Calculated properties

With AM05, we obtain for Pt2SO (Fmmm) (remark: doubtful: it includes the strain energy of another functional's geometry) an energy of mixing from PtS and PtO in the P42/mmc structure of 56.56 meV/atom.